Compound & System & Theory & Remark & Result \\
\hline
Mo((CH3)3CN)2(C2H5)Cl adsorbed on Mo(110) & - & optB88-vdW//rev-vdW-DF2 & the same calculation in rev-vdW-DF2 missed its lab check; a bond is so stretched that an adsorbate may be little more than its pieces; some starts fell apart, so it may be short-lived & formation energy w.r.t. Mo(s) + CH$_{4}$(g) + NH$_{3}$(g) + HCl(g) + H$_{2}$(g) 2.30 eV \\
interstitial Cl in amorphous In-Ga-Zn oxide (In:Ga:Zn = 2:1:1) & at a site where it rests at charge -1 as a chloride ion, with Cl bonded to Ga at 2.56 Å, In at 2.62 Å, In at 2.66 Å, Fermi level at the conduction band minimum, against ½Cl2 & DD-PBE0 & a learned potential made the glass; not checked against measurements; one site in one model; includes a lasting rearrangement of the glass & formation energy in charge state -1 -0.27 eV \\
H interstitial defect in amorphous InGaZnO$_{4}$, cooling rate = 270 K/ps & averaged over 6 sites with the hydroxyl O coordinated by 2 In and 1 Zn, E$_{F}$ at the CBM, referenced to ½H$_{2}$ & HSE & a learned potential made the glass; not checked against measurements & formation energy in charge state +1 -0.67 eV \\
nitrogen incorporated in place of oxygen in the amorphous Ga$_{2}$O$_{3}$ network & O site with O–Ga bonds of 1.82, 1.91 and 1.95 Å before defect formation, ε$_{F}$ at the CBM, μ = ½E(N$_{2}$) and ½E(O$_{2}$) & HISS & a learned potential made the glass; not checked against measurements, and a related check on crystals missed; one site in one model & formation energy in charge state +1 7.35 eV; formation energy in charge state -1 3.49 eV \\
AlCpI adsorbed on Al-terminated θ-CuAl2(001) & - & optB88-vdW//rev-vdW-DF2 & the same calculation in rev-vdW-DF2 missed its lab check & formation energy w.r.t. Al(s) + CH$_{4}$(g) + HI(g) + H$_{2}$(g) 3.39 eV \\
O interstitial in amorphous In-Ga-Zn-O (In:Ga:Zn = 3:1:2) & site hosting a peroxo group at defect charge 0, one O neighboring Zn at 2.16 Å and In at 2.21 and 2.40 Å, its partner In at 2.12 and 2.25 Å, Fermi level at the bottom of the conduction band, with respect to 1/2 O$_{2}$ & DD-PBE0 & a learned potential made the glass; not checked against measurements, and a related check on crystals missed; one site in one model; includes a lasting rearrangement of the glass & formation energy in charge state -2 -1.80 eV \\
F interstitial in amorphous In-Ga-Zn-O (In:Ga:Zn = 10:1:1) & site where it relaxes to a fluoride ion in the -1 charge state, d(F–Zn) = 2.05 Å, d(F–In) = 2.33, 2.35 Å, E$_{F}$ = E$_{C}$, μ_F = ½E(F$_{2}$) & HSE06 (relaxed in HSE06) & a learned potential made the glass; not checked against measurements; one site in one model & formation energy in charge state -1 -2.60 eV \\
Ru(0001)-adsorbed SiHN(C(CH$_{3}$)(NCH$_{3}$))(CH$_{3}$) & - & r2SCAN+rVV10//rev-vdW-DF2 & the same calculation in rev-vdW-DF2 missed its lab check & formation energy relative to CH$_{4}$(g), NH$_{3}$(g), SiH$_{4}$(g) and H$_{2}$(g) 1.26 eV \\
CHNH adsorbed on Al/Co-terminated CoAl(110) & - & rev-vdW-DF2 & this method missed its lab check & formation energy taking CH$_{4}$(g), NH$_{3}$(g) and H$_{2}$(g) as reference states 0.63 eV \\
Mo(CO) adsorbed on Si-terminated hexagonal MoSi2(10-11) & - & RPBE//rev-vdW-DF2 & the same calculation in rev-vdW-DF2 missed its lab check & formation energy w.r.t. Mo(s) + CH$_{4}$(g) + H$_{2}$O(g) + H$_{2}$(g) 2.27 eV \\
cyclo[C(CF3)CHC(CF3)OSiO] adsorbed on Rh(111) & - & optB88-vdW//rev-vdW-DF2 & the same calculation in rev-vdW-DF2 missed its lab check & formation energy relative to HF(g), CH$_{4}$(g), H$_{2}$O(g), SiH$_{4}$(g) and H$_{2}$(g) 6.17 eV \\
Si$_{2}$ on Al/Ir-terminated IrAl(110) & - & rev-vdW-DF2 & this method missed its lab check & formation energy ΔE$_{f}$ with respect to gaseous SiH$_{4}$ and H$_{2}$ -1.01 eV \\
CNH2 adsorbed on N-terminated ε-TaN(10-11) & - & optB88-vdW//rev-vdW-DF2 & the same calculation in rev-vdW-DF2 missed its lab check & formation energy taking CH$_{4}$(g), NH$_{3}$(g) and H$_{2}$(g) as reference states 0.39 eV \\
cyclo[CH(SiI)CHCHCHCH] adsorbed on Si-terminated NbSi2(10-12) & - & RPBE//rev-vdW-DF2 & the same calculation in rev-vdW-DF2 missed its lab check & formation energy relative to HI(g), SiH$_{4}$(g), CH$_{4}$(g) and H$_{2}$(g) 5.87 eV \\
a-InGaZnO (In:Ga:Zn = 1:2:1) with one O atom replaced by F & O site originally coordinated by Ga (1.86 Å) and two In (2.06, 2.16 Å), E$_{F}$ at the CBM, referenced to ½F$_{2}$ and ½O$_{2}$ & HSE & a learned potential made the glass; not checked against measurements; one site in one model; may include the glass's own relaxation & formation energy in charge state +1 -0.52 eV \\
NHN adsorbed on Ir(111) & - & rev-vdW-DF2 & this method missed its lab check & formation energy ΔE$_{f}$ with respect to gaseous NH$_{3}$ and H$_{2}$ 1.53 eV \\